Calculated properties

Ca1 Nb2 S6 (space group C2/m, #12), under uniaxial strain of -1% in the [100] direction by HSE06 => calculated electronic band gap 1.70 eV
BaLaMn2S5 (space group P4/mmm), +1.5% biaxial strain in the (001) plane by PBEsol+DMFT => calculated electronic band gap 0.00 eV
F6 Sr1 V1 (space group C2/m, #12), cell parameters taken from SrMoF6 by HSE06 => calculated electronic band gap 3.41 eV
S2 Ti1 Zr1 (space group Pmma, #51) by PBEsol+DMFT => calculated electronic band gap 0.00 eV
Pd2Pb (space group P63/mmc) by HSEsol => calculated electronic band gap 0.00 eV
Zr2B3 (space group Cmcm), -1% uniaxial strain along [001] by HSE06 => calculated electronic band gap 0.00 eV
NaCl-type SrO by GW (G₀W₀@HSE06) => calculated electronic band gap 5.64 eV [experiment: band gap 5.8 eV]
Cd1 O4 Sn3 (space group I4mm, #107), at p = 8 GPa by HSE06+D3 => calculated electronic band gap 0.61 eV
O8 Si3 Ti1 (space group P2/m, #10), +1.5% (001) biaxial strain by GW (G₀W₀@PBE) => calculated electronic band gap 3.33 eV
Cu4 Sc3 (space group I4/mmm, #139), -0.8% (001) biaxial strain by HSE06 => calculated electronic band gap 0.00 eV
tetragonal Mo2N, strained +1.2% in shear between [110] and [001] by r²SCAN => calculated electronic band gap 0.00 eV [experiment: unstrained Mo2N (phase not stated): band gap 0 eV (a metal, no gap)]
Ni2 O6 Sr1 (space group P-31m, #162) by rSCAN => calculated electronic band gap 0.00 eV
Ca1 O2 Sr1 (space group R-3m, #166), -2% (0001) biaxial strain by HSE06 => calculated electronic band gap 4.89 eV
Pb3 Te4 Y1 (space group Cmmm, #65) by HSE06 => calculated electronic band gap 0.00 eV
Al1 C1 Fe1 Sc2 (space group P4/mmm, #123) by PBEsol => calculated electronic band gap 0.00 eV
Ga1 S1 (space group Cmcm, #63) by AK13 => calculated electronic band gap 2.70 eV [experiment: Ga1 S1 (hexagonal, P63/mmc): band gap 2.59 eV (indirect)]
MnCu4Al5 (space group P4/mmm), on the lattice of MnCu4Zn5 by LDA => calculated electronic band gap 0.00 eV
Ag9 Cu1 (space group P4/m, #83), +3% (100) biaxial strain by HSE06 => calculated electronic band gap 0.00 eV
HfMoSnS6 (space group Cm) by rev-vdW-DF2 => calculated electronic band gap 0.00 eV
As1 Pd1 Sr1 (space group P-6m2, #187) by sX-LDA => calculated electronic band gap 0.00 eV
Mo2 O8 Pb1 Sr1 (space group I-4, #82), under uniaxial strain of +1.6% in the [001] direction by RS-DDH => calculated electronic band gap 5.04 eV
As2 La2 Pd1 (space group P63/mmc, #194), at p = 1 GPa by HSE06 => calculated electronic band gap 0.00 eV
As4 Cd1 Ga4 Se1 (space group R3m, #160) by SG4 => calculated electronic band gap 0.23 eV
Li2 O1 (space group Pnma, #62), under uniaxial strain of +0.75% in the [001] direction by HSE06 => calculated electronic band gap 7.47 eV [experiment: unstrained Li2 O1 (Fm-3m): band gap 8.0 eV (single crystal)]